DFT results

## tetragonal intermetallic CaAgSn₃ (I4mm)
PBEsol results
mass density: 6.256 g/cc
average nearest-neighbour interatomic distance: 2.875 Å
unit-cell parameter a: 4.871 Å
lattice parameter c: 11.28 Å
average of the 17 shortest interatomic distances from the Ca site: 3.730 Å

## rhombohedral InSSeSn (R3m)
PBEsol results
mass density: 5.907 g/cc
average nearest-neighbour interatomic distance: 2.876 Å
unit-cell parameter a: 3.930 Å
lattice parameter c: 21.72 Å
average of the 6 shortest interatomic distances from the Sn site: 2.867 Å

## CsCl-type CaPd (Pm3̄m)
PBEsol results
mass density: 5.817 g/cc
average nearest-neighbour interatomic distance: 3.006 Å
unit-cell parameter a: 3.471 Å
average of the 8 shortest interatomic distances from the Ca site: 3.006 Å
observed: a = 3.518 Å (cP2)

## tetragonal As₂Ga₄PSb (P4̄2m)
r2SCAN results
mass density: 5.130 g/cc
average nearest-neighbour interatomic distance: 2.447 Å
unit-cell parameter a: 5.733 Å
lattice parameter c: 5.726 Å
average of the 4 shortest interatomic distances from the Ga site: 2.483 Å

## monoclinic O₃Se (P2₁/c)
r²SCAN+D3(BJ) results
mass density: 3.667 g/cc
average nearest-neighbour interatomic distance: 1.636 Å
unit-cell parameter a: 6.228 Å
b: 4.330 Å
lattice parameter c: 9.103 Å
cell angle beta (conventional cell): 110.5 °
observed: O3Se (tetragonal, P-421c): density = 3.44 g/cm³ (298 K)

## SrAg2PtGe (I4mm)
r2SCAN results
mass density: 8.915 g/cc
average nearest-neighbour interatomic distance: 2.644 Å
unit-cell parameter a: 4.308 Å
lattice parameter c: 11.46 Å
average of the 8 shortest interatomic distances from the Ag site: 2.889 Å

## Pt8Pd3Au (C2/m)
PBEsol results
mass density: 19.11 g/cc
average nearest-neighbour interatomic distance: 2.749 Å
unit-cell parameter a: 7.822 Å
b: 7.792 Å
lattice parameter c: 6.237 Å
cell angle beta (conventional cell): 108.3 °

## orthorhombic S₃SbTl (Cmc2₁)
rVV10 results
mass density: 5.553 g/cc
average nearest-neighbour interatomic distance: 2.676 Å
unit-cell parameter a: 3.957 Å
b: 18.77 Å
lattice parameter c: 6.801 Å
average of the 5 shortest interatomic distances from the Tl site: 2.787 Å

## trigonal Al₂Se₃TeTl₂ (P3m1)
r2SCAN results
mass density: 6.783 g/cc
average nearest-neighbour interatomic distance: 2.804 Å
unit-cell parameter a: 3.855 Å
lattice parameter c: 15.74 Å
average of the 3 shortest interatomic distances from the Te site: 2.750 Å

## tetragonal LuNNiSi (P4/nmm)
r2SCAN results
mass density: 8.854 g/cc
average nearest-neighbour interatomic distance: 1.988 Å
unit-cell parameter a: 3.562 Å
lattice parameter c: 8.151 Å
average of the 5 shortest interatomic distances from the Lu site: 2.468 Å

## trigonal barium cadmium oxide BaCdO₂ (P3₁21)
r2SCAN results
mass density: 5.967 g/cc
average nearest-neighbour interatomic distance: 2.254 Å
unit-cell parameter a: 6.150 Å
lattice parameter c: 7.181 Å
average of the 4 shortest interatomic distances from the Cd site: 2.184 Å

## tetragonal Au₃PSe₄ (I4̄2m)
r2SCAN results
mass density: 7.934 g/cc
average nearest-neighbour interatomic distance: 2.404 Å
unit-cell parameter a: 5.861 Å
lattice parameter c: 11.43 Å
average of the 4 shortest interatomic distances from the Au site: 2.603 Å

## tetragonal intermetallic AgRu₇ (P4/mmm)
r2SCAN results
mass density: 12.06 g/cc
average nearest-neighbour interatomic distance: 2.626 Å
unit-cell parameter a: 2.693 Å
lattice parameter c: 15.48 Å
average of the 12 shortest interatomic distances from the Ru site: 2.693 Å

## TeO2 (Pmc21)
r²SCAN+D3(BJ) results
mass density: 5.767 g/cc
average nearest-neighbour interatomic distance: 1.876 Å
unit-cell parameter a: 5.344 Å
lattice parameter c: 7.820 Å
mean bond length at the Te site for 3-fold coordination: 1.909 Å
observed: TeO2 (phase not stated): density = 5.91 g/cm³ (one of two forms listed, form not named)

## tetragonal intermetallic Nb₈Ag (I4/mmm)
r2SCAN results
mass density: 8.729 g/cc
average nearest-neighbour interatomic distance: 2.831 Å
unit-cell parameter a: 9.770 Å
lattice parameter c: 3.392 Å
average of the 14 shortest interatomic distances from the Ag site: 3.065 Å

## RbAgSb2S4 (C2)
r2SCAN results
mass density: 3.819 g/cc
average nearest-neighbour interatomic distance: 2.546 Å
unit-cell parameter a: 8.260 Å
b: 10.37 Å
lattice parameter c: 6.804 Å
cell angle beta (conventional cell): 122.5 °